Simulation summary

## MgCu2-type ZrV2, neutral vanadium vacancy (Vac_V), 24-atom cell, Zr-rich growth conditions
LAK results
remark: doubtful: it includes the strain energy of another functional's geometry
defect formation energy: 1.77 eV